Computed values

When the N_O–Y_Hf center in ordered Hf₀.₅Zr₀.₅O₂ in Pc (polar orthorhombic phase, Hf and Zr in alternate (001) planes, charge +3, at a 3-fold site of O, C1 symmetry, local vibrational mode: the 2nd highest of 2, mainly a stretch of O-N) is calculated with r²SCAN (remark: its lab check passed, but had no case like this), the Δω_harm (¹⁴N → ¹⁵N at the defect N) is -20.1 cm⁻¹ and the Δω_harm (¹⁶O → ¹⁸O at an O site 1.36 Å from the defect N) is -15.8 cm⁻¹.
When Li on Al's site next to O on N's site in wurtzite AlN in P63mc (charge +1, spin 1, about Cs symmetry) is calculated with HSE, the summed spin population Σρ(Al) is 0.01 electrons, the summed spin population Σρ(Li) is 0.08 electrons, the summed spin population Σρ(N) is 1.91 electrons and the summed spin population Σρ(O) is 0.00 electrons.
When the reaction Al(CH₃)₃* → Al(CH₃)₂* + CH₃* on Al/Ni-terminated NiAl(110) precovered with 3.2 PF₃ per nm² (cell cross-section 0.94 nm^2) is calculated with optB88-vdW//rev-vdW-DF2 (remark: this method puts whole depositions too far uphill; it may split as it lands), the surface reaction energy ΔE, each adsorbate in its own cell is -0.34 eV.
When the reaction Ga(acnac)2* + F* → Ga vacancy + GaF(acnac)2(g) (acnac = 4-iminopent-2-en-2-olate) at a top Ga atom (originally bonded to 5 F) on GaF3(01-12) at its fivefold site (2.01 nm² cell) is calculated with rev-vdW-DF2//r2SCAN+rVV10 (remark: not checked against measurements; a state may be metastable), the desorption energy (E_des) of the etch product is 3.43 eV.
When a Zn atom (bonded to 4 O; 2.80 Å from the defect) at interstitial H (charge +1; as a hydroxyl; nearest metals Zn at 2.5 Å, Zn at 2.5 Å, Zn at 2.6 Å, Zn at 2.8 Å and Zn at 2.9 Å) in amorphous Ga-Zn oxide (Ga:Zn = 1:5) is calculated with r²SCAN (remark: not checked against measurements; a learned potential made the glass; includes a lasting rearrangement of the glass; without the cell's charged background, about 0.2 eV higher per unit of positive charge; with the core hole its sign may differ), the Zn 1s binding energy shift in the initial-state approximation, relative to the Zn mean in the pristine film is -0.35 eV and the Zn 1s binding energy shift in the initial-state approximation, relative to the same atom without the defect is -0.06 eV.
We ran HSE on the Cl_O–Ge_Al center in corundum (Al₂O₃) (charge +1, spin 1/2, about C1 symmetry, nucleus: Al with 5 O at 1.77 to 2.02 Å and 1 Cl at 2.12 Å, 4.07 Å from the atom with the most spin) (remark: this charge is never the stable one) and found that its e²qQ/h of ²⁷Al is -5.34 MHz, its electric field gradient asymmetry parameter is 0.87, its integrated spin magnetization in the atom's Voronoi volume is 0.004 electrons, its local s-channel spin population (PAW-sphere projection) is 0.001 electrons, its PAW-sphere p spin population of the atom is 0.001 electrons and its d-orbital spin population in the atom's PAW sphere is 0.001 electrons.
When a 6-atom zinc cluster supported on monolayer HfS₂ in the 1T phase (no chemical reaction with the support) is calculated with r2SCAN+rVV10 (remark: this method missed its lab check; a larger cell may hold a lower, longer shape), the energy difference between heaped or upright and flat-lying structures (former minus latter) is 0.40 eV.
We ran r2SCAN on HSE06 geometries on Y on Hf's site next to Zr on Hf's site in HfO2 in Pca21 (charge +1, spin 1, about C1 symmetry, nucleus: O with 3 Hf at 2.13 to 2.27 Å and 1 O at 2.34 Å, with the most spin) (remark: the electron may be partly the host's own) and found that its oxygen-17 quadrupole coupling constant (QCC) is -7.48 MHz and its integrated spin magnetization in the atom's Voronoi volume is 0.522 electrons.
When the gas-phase reaction Hf(N(CH3)2)3Cp + SiH(NH2)3 → HfH(N(CH3)2)3 + Si(NH2)3(cyclo[CHCHCHCHCH]) (second reactant: a molecular model of a hydride on nitride; surface modeled: silicon nitride) is calculated with ωB97X-D3(BJ), the length of the first reactant's hafnium–carbon bond undergoing reaction is 2.51 Å, the MBO of the reacting Hf–C bond in reactant 1 is 1.60, the Hirshfeld charge of Hf in the first reactant is 0.63 e, the internuclear distance of the reacting Si–H bond in the second reactant is 1.49 Å, the Mayer bond order of the reacting Si-H bond in the second reactant is 0.95 and the Hirshfeld charge on Si in the second reactant is 0.42 e.
We ran HSE on the point defect B_Se in cristobalite-like GeSe₂ in I4̄2d (remark: a further charge may be stable) and found that its most positive stable charge state is 0.00 e and its lowest stable charge state is -3 e.
When the Al_Si–F_O center in Si₂N₂O in Cmc2₁ (charge state 0, C1 symmetry) is calculated with RPBE at r2SCAN's lattice, the average Al–N bond length over 3 bonds to the defect Al is 1.800 Å and the F–Si bond length at the defect is 1.721 Å.
We ran r²SCAN on the point defect Hf_Al in AuAl₂ intermetallic in Fm3̄m and found that its partial charge on hafnium from Bader analysis is 1.74 e, its Hf magnetic moment is 0 Bohr magnetons, its defect relaxation volume is 9.0 Å^3, its d_min(Hf-Au) is 2.67 Å and its d_min(Hf-Al) is 3.05 Å.
We ran ωB97M-V//ωB97X-D3(BJ) on the gas-phase dissociative ionization e⁻ + Fe(CO)3(thf) → Fe(CO)2(thf) + CO⁺ + 2 e⁻ (thf: tetrahydrofuran) (remark: not checked against measurements; spin-contaminated) and found that its 0 K thermochemical limit for the reaction is 15.51 eV.
When an ordered alloy with Se on 1 of 16 W sites in W in Im-3m (neutral W15Se cell of symmetry Pm-3m, in tension along [100], other stresses relaxed) is calculated with GGA-PBEsol, the σ_true (tension, ε = 1%) is 3.41 GPa, the σ_true (tension, ε = 2.5%) is 8.10 GPa, the σ_true (tension, ε = 5%) is 14.7 GPa, the σ_true (tension, ε = 7.5%) is 19.9 GPa, the σ_true (tension, ε = 10%) is 23.3 GPa and the σ_true (tension, ε = 12.5%) is 24.9 GPa.
When La,Ta co-doped antipolar orthorhombic Pbca HfO₂ with 6.25% La and 6.25% Ta on the cation sites (0% biaxial strain relative to the polar phase's (001) plane, lowest-energy orientation for this phase, one Hf₂₈La₂Ta₂O₆₄ SQS cell) is calculated with r²SCAN (remark: not checked against measurements), the relative energy (polar Pca2_1 film = 0) is -12.2 meV per formula unit.
We ran RPBE on rescaled rev-vdW-DF2 geometries on P at a subsurface interstitial site of Rh(111) (P coverage of 1.8 atoms/nm², most favorable site 2.15 to 4.3 Å beneath the surface) (remark: the same calculation in rev-vdW-DF2 missed its lab check on pure metals) and found that its solution energy of phosphorus with respect to gaseous PH₃ less 3/2 H₂ (exothermic negative) is 0.78 eV and its energy difference ΔE with respect to P at the surface adsorption site is 2.60 eV.
When the point defect Ni_Mo in Mo in Im3̄m (supercell size: 108 sites) is calculated with r²SCAN, the partial charge on nickel from Bader analysis is -0.43 e, the d_min(Ni-Mo) is 2.74 Å, the distance of the nickel atom from its nominal lattice position is 0.00 Å, the Ni coordination number (CN) is 8, the defect relaxation volume is -4.0 Å^3 and the hydrostatic component of the elastic dipole, Tr(P)/3 is -6.8 eV.
We ran r²SCAN on an O atom (neighbours Ga at 1.88 Å (which has 3 O), Ga at 1.88 Å (4 O), In at 2.17 Å (4 O); 5.83 Å from the defect) at an O vacancy (charge +1; the missing O was bonded to 2 Ga and 1 Zn; nearest metals Ga at 1.9 Å, Zn at 2.3 Å, Ga at 2.4 Å, Zn at 3.1 Å and Ga at 3.5 Å) in amorphous InGaZnO_x (In/Ga/Zn molar ratio 1/1/2) (remark: not checked against measurements; a learned potential made the glass; this form is never the stable one in HSE06) and found that its isotropic component of the ¹⁷O hyperfine tensor is -105 MHz, its ¹⁷O hyperfine coupling Axx (smallest-magnitude principal value) is -95.0 MHz, its intermediate-magnitude principal value of the ¹⁷O hyperfine tensor is -96.0 MHz and its largest-magnitude principal value of the ¹⁷O hyperfine tensor is -124 MHz.
We ran r2SCAN + T-matrix and Boltzmann transport on the point defect Sb_Zn in zinc indium gallium oxide (ZnInGaO₄) in R3m (ordered model, q = +1, n_def = 1×10²⁰ cm⁻³, without phonon-carrier scattering) (remark: this method missed its lab check on dopants that give free carriers; the defect's scattering is probably a little low; the real, disordered material conducts heat much less well) and found that its average rate of phonon scattering by defects at 0.5 THz from bond-stiffness changes alone is 0.89 ns⁻¹ and its average rate of phonon scattering by defects at 1 THz from bond-stiffness changes alone is 28 ns⁻¹.
When the cleavage of the Ge–O bond by HCl in water for the Ge(OH)-OGeOH cluster model of GeO (associative mechanism, not the lowest pathway located, 3 additional explicit waters, preformed etchant complex at 1 mol/L) is calculated with LC-ωPBE-D3(BJ)/SMD//B3LYP-D4 (remark: this method missed its lab check; rough, as a constrained structure stands in for a saddle), the ΔG‡ at 25 °C (maximum rise in G from the reactants or any prior minimum) is 25.5 kJ/mol.
When an Al atom (bonded to 4 O at 1.76 to 2.04 Å and 1 N at 1.85 Å; bonded to the added N; 2.6 Å into the amorphous Al2O3 from the electrode's outer plane) at N on O's site (1.0 Å outside the electrode's outer plane) in a stack of amorphous Al₂O₃ capacitor with Mo(110) electrodes and 6.2 excess O atoms per nm² is calculated with LAK ΔSCF on r2SCAN geometries (remark: atoms' shifts narrowly missed their lab check; one small model of the interface; the stack has a lower, rebuilt form; includes a wider rearrangement of the stack; atoms move off their sites; the frozen core made Al's shifts 12% off in test molecules), the Al 2p CLS vs. the same atom with the defect absent is -0.35 eV.
We ran HSE06 on r2SCAN+rVV10 geometries on zinc blende GaN with Be on 12.5% of the cation sites and Hf on 12.5% of the cation sites (stress-free, one quasi-random Ga36Be6Hf6N48 cell) (remark: not checked against measurements) and found that its VBM position with the wurtzite VBM as zero, anion-aligned is -0.22 eV and its LUMO level relative to the wurtzite phase's LUMO, aligned at the anions is -0.10 eV.
We ran ωB97X-D3(BJ) on the reactant-side complex (gas-phase oxidative addition, Mo(CH₂CHCHCH₂)₂ + SiH₂Cl₂ → MoH(CH₂CHCHCH₂)₂(SiHCl₂)) (spin triplet) and found that its r(Si–H) of the scissile bond is 1.47 Å, its silicon-hydrogen bond order from Mayer analysis for the bond that the reaction breaks is 0.94, its distance between the Mo and Si atoms that become bonded in the reaction is 3.57 Å, its Mo-Si Mayer bond order (bond formed by the reaction) is 0.04, its distance between the Mo and H atoms that become bonded in the reaction is 3.53 Å and its Mo-H Mayer bond order (bond formed by the reaction) is 0.00.
We ran RPBE on diffusion of Ga along the fcc Cu Σ5 (210)[001] symmetric tilt GB (remark: the same calculation in r2SCAN missed its lab check; may depend on the cell's width) and found that its minimum activation energy over directions, referenced to bulk diffusion is -0.94 eV and its segregation-corrected activation energy difference, Qgb + E_seg − Q_bulk (easiest direction) is -1.11 eV.